Compound; Space group; Method; Net magnetic moment [μB/atom]
RhCuGa₂; Fm3̄m; r2SCAN; 0.00